1. BaCuSn3 (I4mm), (100) plane strained biaxially by +1%, remaining dimensions unchanged: DFT-LDA density of states N(E) averaged over approximately E_F ± 0.2 eV 0.297 states/eV per atom
2. NiCu5 (P-6m2): hybrid DFT (HSE06) density of states N(E) averaged over approximately E_F ± 0.2 eV 0.300 states/eV per atom
3. Ga5N2PAs2 (R3m): rev-vdW-DF2 density of states N(E) averaged over approximately E_F ± 0.2 eV 0.080 states/eV per atom
4. InAl2 (I4/mmm): rMS-RPBEl density of states N(E) averaged over approximately E_F ± 0.2 eV 0.437 states/eV per atom
5. NbW (Cmm2): WC density of states N(E) averaged over approximately E_F ± 0.2 eV 0.685 states/eV per atom
6. La2ScAg (P4mm): SCAN density of states N(E) averaged over approximately E_F ± 0.2 eV 1.344 states/eV per atom, Fermi velocity averaged over the Fermi surface 2.831 10⁵ m/s
7. LaIr3Pt2 (P6/mmm): r²SCAN+rVV10 density of states N(E) averaged over approximately E_F ± 0.2 eV 0.769 states/eV per atom
8. AgIn (I41/amd): DFT (PBEsol) density of states N(E) averaged over approximately E_F ± 0.2 eV 0.335 states/eV per atom, Fermi velocity averaged over the Fermi surface 11.23 10⁵ m/s, Drude plasma energy ħω_p averaged over directions 8.464 eV, ω_p (basal plane) 8.526 eV, free-carrier plasma energy in the c direction 8.340 eV, product of resistivity and electron mean free path, averaged over directions 8.723 10⁻¹⁶ Ω m²